1. Fe1 Pt1 Sb6 [C2/m, No. 12]: PET-OMat-S (machine-learned potential) formation energy -0.2 eV per atom
2. Hf1 Sn2 Te6 [C2/m, No. 12]: PET-OMat-S (machine-learned potential) (remark: doubtful: it includes the strain energy of another functional's geometry) formation energy -0.3 eV per atom
3. Co3 Pd1 Te8 [C2/m, No. 12]: PET-OMat-S (machine-learned potential) formation energy -0.2 eV per atom
4. Al4 Ir1 Ni2 Rh1 [Pmm2, No. 25]: DFT-r2SCAN formation energy -0.9 eV per atom
5. Pb1 S1 Se1 Sn1 [P2/m, No. 10]: MS-B86bl formation energy -0.4 eV per atom
6. CdMgO2 [I-42d]: DFT-PBEsol formation energy -1.8 eV per atom
7. SnCd3STe3 [P3m1]: DFT-r2SCAN formation energy -0.5 eV per atom
8. In3 Mn2 Ni1 [P4/mmm, No. 123]: BLYP (remark: doubtful: it includes the strain energy of another functional's geometry) formation energy 0.3 eV per atom
9. ordered Sr0.5Ca0.5CuO2 [I4/mmm, No. 139]: AM05 (remark: doubtful: it includes the strain energy of another functional's geometry) formation energy -1.8 eV per atom
10. Co3 Ni4 Ru1 Si4 [Cc, No. 9]: DFT-r2SCAN formation energy -0.4 eV per atom
11. F6 Ru1 Y1 [R-3m, No. 166]: SevenNet-0 (machine-learned potential) formation energy -2.6 eV per atom
12. Mg2 Pb1 Te4 Zn1 [Pm, No. 6]: DFT-HSE06 formation energy -0.7 eV per atom
13. Al1 P1 Rb1 [C2/m, No. 12]: DFT-PBEsol formation energy -0.5 eV per atom
14. K2LiMnH6 [P-3m1]: DFT-HSE06 (remark: doubtful: it includes the strain energy of another functional's geometry) formation energy -0.2 eV per atom
15. Ba1 Hf1 Li2 Se4 [I-42m, No. 121]: DFT-HSE06 formation energy -1.6 eV per atom
16. Fe1 Ir1 Ti2 [P4/mmm, No. 123]: DFT-PBEsol formation energy -0.7 eV per atom
17. ordered Zn0.6Hg0.4S0.2Te0.8 [R3m, No. 160]: PET-OMat-S (machine-learned potential) formation energy -0.3 eV per atom
18. Pb5 S3 Se3 Sn1 [P4/mmm, No. 123]: PET-MAD-S 1.6 (machine-learned potential) formation energy -0.6 eV per atom
19. YAu2SnAl [P4/nmm]: LAK formation energy -0.5 eV per atom
20. ordered YP0.25Sb0.75 [Cmmm, No. 65]: DFT-PBEsol formation energy -1.3 eV per atom
21. Al2 Co3 Mo3 [R32, No. 155]: RPA@r2SCAN formation energy 0.0 eV per atom
22. NbWCN [P3m1]: DFT-r2SCAN formation energy -0.4 eV per atom
23. Y2Sc2Ge2N [I4/mmm]: MS0 (remark: doubtful: it includes the strain energy of another functional's geometry) formation energy -1.2 eV per atom
24. Cd1 La2 Ni1 O6 [R3, No. 146], R3 order with 43% unlike pairs: DFT-PBEsol formation energy -2.1 eV per atom
25. Al6 Ge2 Mn1 [P-62m, No. 189]: DFT-r2SCAN formation energy 0.0 eV per atom
26. Ag2 Se3 Si1 [Cmc2_1, No. 36]: DFT-PBEsol formation energy -0.2 eV per atom
27. KGaC2O6 [R-3]: DFT-PBEsol formation energy -1.7 eV per atom
28. Al2 Ba1 O6 Pb1 [R-3, No. 148]: DFT (LDA) formation energy -2.7 eV per atom
29. Ag4 Au5 Bi1 [P3m1, No. 156]: DFT-PBEsol formation energy 0.2 eV per atom
30. Ag8 In3 [C2/m, No. 12]: DFT-r2SCAN formation energy 0.0 eV per atom
31. Ba1 S3 Sr2 [C2/m, No. 12]: PBEsol+SOC formation energy -2.2 eV per atom
32. I1 P1 Sr2 [R-3m, No. 166]: RPA@r2SCAN formation energy -1.7 eV per atom